Simulation summary

EAM (force field) predicts that TiAu9 in C2/m has an arithmetic mean of the Voigt and Reuss shear moduli of 26.30 GPa, a Young's modulus (Voigt–Reuss–Hill average) of 74.73 GPa, a ν_VRH of 0.421, a polycrystalline longitudinal elastic wave velocity v_l of 3.306 km/s, a S-wave velocity of the polycrystalline material of 1.223 km/s and a θ_D from the mean sound velocity of 160.2 K.

SevenNet-l3i5 (machine-learned potential) gives Pt2AuSn6 in P-31m an arithmetic mean of the Voigt and Reuss shear moduli of 8.89 GPa, a Young's modulus (Voigt–Reuss–Hill average) of 25.65 GPa, a C11 of 81.98 GPa, a C12 of 68.35 GPa, a C13 of 72.40 GPa and a C33 of 92.27 GPa.

MACE-MPA-0 (machine-learned potential) gives Pd2PtAgO6 in Cmmm an arithmetic mean of the Voigt and Reuss shear moduli of 51.09 GPa, a Young's modulus (Voigt–Reuss–Hill average) of 138.0 GPa, a Γ-point frequency of the computational cell's topmost phonon branch of 574.6 cm^-1, a ΔH_mix relative to Pt3AgO6 (Cmmm) and Pd3AgO6 (Cmmm) of 0.151 meV/atom, a ν_VRH of 0.350 and a polycrystalline longitudinal elastic wave velocity v_l of 5.123 km/s.

rVV10 gives ZrPtSSe3 in Cm an arithmetic mean of the Voigt and Reuss shear moduli of 18.53 GPa, a Young's modulus (Voigt–Reuss–Hill average) of 47.65 GPa and a ν_VRH of 0.285.

MACE-MPA-0 (machine-learned potential) gives MgAl2HfO6 in R3 an arithmetic mean of the Voigt and Reuss shear moduli of 93.03 GPa, a Young's modulus (Voigt–Reuss–Hill average) of 235.6 GPa, a C11 of 337.1 GPa, a C12 of 139.7 GPa, a C13 of 82.04 GPa and a C33 of 259.1 GPa.

PET-OMat-S+D3(BJ) (machine-learned potential) predicts that Zr4I4BrCl3 in P1 has an arithmetic mean of the Voigt and Reuss shear moduli of 15.61 GPa, a Young's modulus (Voigt–Reuss–Hill average) of 39.49 GPa, a Γ-point frequency of the computational cell's topmost phonon branch of 296.9 cm^-1, a ΔH_mix relative to ZrICl (Cm) and ZrIBr (Cm) of 0.812 meV/atom and a ν_VRH of 0.265.

SevenNet-l3i5 (machine-learned potential) predicts that Sc2SiGeO7 in Imma has an arithmetic mean of the Voigt and Reuss shear moduli of 122.6 GPa, a Young's modulus (Voigt–Reuss–Hill average) of 311.7 GPa, a Γ-point frequency of the computational cell's topmost phonon branch of 816.9 cm^-1, a ν_VRH of 0.272, a polycrystalline longitudinal elastic wave velocity v_l of 9.209 km/s and a S-wave velocity of the polycrystalline material of 5.157 km/s.

PET-OMat-S (machine-learned potential) predicts that Pt8Te in I4/mmm has an arithmetic mean of the Voigt and Reuss shear moduli of 25.84 GPa, a Young's modulus (Voigt–Reuss–Hill average) of 74.38 GPa, a C11 of 276.3 GPa, a C12 of 147.7 GPa, a C13 of 193.7 GPa and a C33 of 224.1 GPa.

SevenNet-l3i5 (machine-learned potential) gives Co4Pt4Ni5Rh in Pm an arithmetic mean of the Voigt and Reuss shear moduli of 67.69 GPa, a Young's modulus (Voigt–Reuss–Hill average) of 183.5 GPa, a Γ-point frequency of the computational cell's topmost phonon branch of 327.9 cm^-1, a ΔH_mix relative to Co2Pt2Ni3 (R3m) and Co2Pt2Rh3 (R3m) of 1.445 meV/atom, a ν_VRH of 0.355 and a polycrystalline longitudinal elastic wave velocity v_l of 4.800 km/s.

PET-OMAD-S (machine-learned potential) gives CaLa2Ag2Al7 in R3m an arithmetic mean of the Voigt and Reuss shear moduli of 35.97 GPa, a Young's modulus (Voigt–Reuss–Hill average) of 91.91 GPa, a Γ-point frequency of the computational cell's topmost phonon branch of 335.8 cm^-1, a ΔH_mix relative to Ca3Ag2Al7 (R-3m) and La3Ag2Al7 (R-3m) of 0.559 meV/atom, a ν_VRH of 0.278 and a polycrystalline longitudinal elastic wave velocity v_l of 4.873 km/s.

SevenNet-0 (machine-learned potential) gives Ba8SrCa3N4Bi4 in I4/mmm an arithmetic mean of the Voigt and Reuss shear moduli of 20.03 GPa, a Young's modulus (Voigt–Reuss–Hill average) of 51.72 GPa, a Γ-point frequency of the computational cell's topmost phonon branch of 367.0 cm^-1, a ΔH_mix relative to Ba2SrNBi (P4/mmm) and Ba2CaNBi (P4/mmm) of -0.453 meV/atom, a ν_VRH of 0.291 and a polycrystalline longitudinal elastic wave velocity v_l of 3.476 km/s.

PET-OMat-S (machine-learned potential) predicts that Ba2SnSiGe2 in Pc has an arithmetic mean of the Voigt and Reuss shear moduli of 22.81 GPa, a Young's modulus (Voigt–Reuss–Hill average) of 57.24 GPa, a Γ-point frequency of the computational cell's topmost phonon branch of 267.5 cm^-1, a ΔH_mix relative to BaSiGe (P2/c) and BaSnGe (P2/c) of 8.984 meV/atom, a ν_VRH of 0.255 and a polycrystalline longitudinal elastic wave velocity v_l of 3.644 km/s.

PET-MAD-S 1.6 (machine-learned potential) gives Ag2Sn3Se8 in C2/m an arithmetic mean of the Voigt and Reuss shear moduli of 15.07 GPa, a Young's modulus (Voigt–Reuss–Hill average) of 40.32 GPa, a ν_VRH of 0.338, a polycrystalline longitudinal elastic wave velocity v_l of 3.248 km/s, a S-wave velocity of the polycrystalline material of 1.608 km/s and a θ_D from the mean sound velocity of 180.5 K.

PET-OMat-S (machine-learned potential) predicts that HfZr3TiN5 in I4mm has an arithmetic mean of the Voigt and Reuss shear moduli of 133.4 GPa, a Young's modulus (Voigt–Reuss–Hill average) of 337.9 GPa, a C11 of 415.9 GPa, a C12 of 196.1 GPa, a C13 of 118.4 GPa and a C33 of 475.5 GPa.

PET-OMAD-S (machine-learned potential) gives Pd2AuSi4 in R-3m an arithmetic mean of the Voigt and Reuss shear moduli of 28.60 GPa, a Young's modulus (Voigt–Reuss–Hill average) of 80.36 GPa, a C11 of 168.9 GPa, a C12 of 128.2 GPa, a C13 of 108.4 GPa and a C33 of 248.8 GPa.

PET-OMat-S (machine-learned potential) gives HfZr5N5 in C2/m an arithmetic mean of the Voigt and Reuss shear moduli of 118.0 GPa, a Young's modulus (Voigt–Reuss–Hill average) of 299.1 GPa, a ν_VRH of 0.268, a polycrystalline longitudinal elastic wave velocity v_l of 6.782 km/s, a S-wave velocity of the polycrystalline material of 3.821 km/s and a θ_D from the mean sound velocity of 536.0 K.

B3LYP gives Mg8SeTe7 in Pmm2 an arithmetic mean of the Voigt and Reuss shear moduli of 15.49 GPa, a Young's modulus (Voigt–Reuss–Hill average) of 40.60 GPa, a ν_VRH of 0.310, a polycrystalline longitudinal elastic wave velocity v_l of 3.956 km/s, a S-wave velocity of the polycrystalline material of 2.076 km/s and a θ_D from the mean sound velocity of 214.1 K.

PET-OMAD-S+D3(BJ) (machine-learned potential) predicts that YAgS2 in C2 has an arithmetic mean of the Voigt and Reuss shear moduli of 35.07 GPa, a Young's modulus (Voigt–Reuss–Hill average) of 91.85 GPa, a ν_VRH of 0.310, a polycrystalline longitudinal elastic wave velocity v_l of 4.890 km/s, a S-wave velocity of the polycrystalline material of 2.568 km/s and a θ_D from the mean sound velocity of 313.1 K.

SevenNet-l3i5 (machine-learned potential) gives BaSrMg4Ti4O14 in Cm an arithmetic mean of the Voigt and Reuss shear moduli of 59.01 GPa, a Young's modulus (Voigt–Reuss–Hill average) of 151.7 GPa, a Γ-point frequency of the computational cell's topmost phonon branch of 758.4 cm^-1, a ΔH_mix relative to SrMg2Ti2O7 (Cm) and BaMg2Ti2O7 (Cm) of 0.160 meV/atom, a ν_VRH of 0.285 and a polycrystalline longitudinal elastic wave velocity v_l of 6.762 km/s.

PBEsol predicts that IrBiSb in P2_1/c has an arithmetic mean of the Voigt and Reuss shear moduli of 63.64 GPa, a Young's modulus (Voigt–Reuss–Hill average) of 161.6 GPa, a ν_VRH of 0.269, a polycrystalline longitudinal elastic wave velocity v_l of 4.029 km/s, a S-wave velocity of the polycrystalline material of 2.263 km/s and a θ_D from the mean sound velocity of 262.5 K.

MACE-MPA-0 (machine-learned potential) gives Ti2Ni2Zn3 in R-3m an arithmetic mean of the Voigt and Reuss shear moduli of 28.61 GPa, a Young's modulus (Voigt–Reuss–Hill average) of 79.24 GPa, a C11 of 186.6 GPa, a C12 of 116.5 GPa, a C13 of 70.06 GPa and a C33 of 159.4 GPa.

MACE-MPA-0 (machine-learned potential) gives RuCu8 in I4/mmm an arithmetic mean of the Voigt and Reuss shear moduli of 52.37 GPa, a Young's modulus (Voigt–Reuss–Hill average) of 140.2 GPa, a C11 of 233.8 GPa, a C12 of 77.52 GPa, a C13 of 129.0 GPa and a C33 of 166.6 GPa.

PBEsol predicts that Cd3ZnS2Te2 in P3m1 has an arithmetic mean of the Voigt and Reuss shear moduli of 16.29 GPa, a Young's modulus (Voigt–Reuss–Hill average) of 44.20 GPa, a C11 of 74.30 GPa, a C12 of 41.55 GPa, a C13 of 35.32 GPa and a C33 of 90.11 GPa.

MACE-MPA-0 (machine-learned potential) gives CdSbO2Cl in P2_1/m an arithmetic mean of the Voigt and Reuss shear moduli of 17.63 GPa, a Young's modulus (Voigt–Reuss–Hill average) of 47.88 GPa, a ν_VRH of 0.358, a polycrystalline longitudinal elastic wave velocity v_l of 3.848 km/s, a S-wave velocity of the polycrystalline material of 1.810 km/s and a θ_D from the mean sound velocity of 228.8 K.

Stillinger-Weber (force field) predicts that Cd8Zn2S2Te5Se3 in C2 has an arithmetic mean of the Voigt and Reuss shear moduli of 26.44 GPa, a Young's modulus (Voigt–Reuss–Hill average) of 67.89 GPa, a Γ-point frequency of the computational cell's topmost phonon branch of 360.9 cm^-1, a ΔH_mix relative to Cd4ZnSTe4 (Imm2) and Cd4ZnSSe4 (Imm2) of 3.158 meV/atom, a ν_VRH of 0.284 and a polycrystalline longitudinal elastic wave velocity v_l of 3.940 km/s.

PET-OMat-S (machine-learned potential) predicts that Ta6Al7 in R-3m has an arithmetic mean of the Voigt and Reuss shear moduli of 85.37 GPa, a Young's modulus (Voigt–Reuss–Hill average) of 216.0 GPa, a C11 of 280.9 GPa, a C12 of 90.71 GPa, a C13 of 86.51 GPa and a C33 of 291.6 GPa.

PBEsol gives In5P4Sb in Cm an arithmetic mean of the Voigt and Reuss shear moduli of 29.10 GPa, a Young's modulus (Voigt–Reuss–Hill average) of 75.20 GPa, a ν_VRH of 0.292, a Vickers hardness (empirical model) of 4.394 GPa, a polycrystalline longitudinal elastic wave velocity v_l of 4.434 km/s and a S-wave velocity of the polycrystalline material of 2.403 km/s.

r2SCAN predicts that Ca2RuAlO6 in Fm-3m (remark: not the ground state) has an arithmetic mean of the Voigt and Reuss shear moduli of 110.0 GPa, a Young's modulus (Voigt–Reuss–Hill average) of 277.4 GPa, a C11 of 346.8 GPa, a C12 of 116.0 GPa, a C44 of 106.6 GPa and a maximum local spin moment of 1.710 μB.

PET-OMAD-S (machine-learned potential) gives Li6AsPS2Se6 in Cm an arithmetic mean of the Voigt and Reuss shear moduli of 8.74 GPa, a Young's modulus (Voigt–Reuss–Hill average) of 23.85 GPa, a Γ-point frequency of the computational cell's topmost phonon branch of 513.9 cm^-1, a ΔH_mix relative to Li3PSSe3 (Cm) and Li3AsSSe3 (Cm) of 0.278 meV/atom, a ν_VRH of 0.364 and a polycrystalline longitudinal elastic wave velocity v_l of 3.553 km/s.

PET-MAD-S 1.6 (machine-learned potential) gives In7N3P3As in Cm an arithmetic mean of the Voigt and Reuss shear moduli of 37.93 GPa, a Young's modulus (Voigt–Reuss–Hill average) of 99.15 GPa, a ν_VRH of 0.307 and a Vickers hardness (empirical model) of 5.728 GPa.

r2SCAN gives YHOS in P21/m an arithmetic mean of the Voigt and Reuss shear moduli of 34.14 GPa, a Young's modulus (Voigt–Reuss–Hill average) of 88.89 GPa, a ν_VRH of 0.302, a polycrystalline longitudinal elastic wave velocity v_l of 5.701 km/s, a S-wave velocity of the polycrystalline material of 3.037 km/s and a θ_D from the mean sound velocity of 405.4 K.

EAM (force field) predicts that FePd8CuNi in Cm has an arithmetic mean of the Voigt and Reuss shear moduli of 51.66 GPa, a Young's modulus (Voigt–Reuss–Hill average) of 141.8 GPa, a Γ-point frequency of the computational cell's topmost phonon branch of 215.4 cm^-1, a ΔH_mix relative to FePd8Cu2 (C2/m) and FePd8Ni2 (C2/m) of 0.592 meV/atom, a ν_VRH of 0.373 and a polycrystalline longitudinal elastic wave velocity v_l of 4.783 km/s.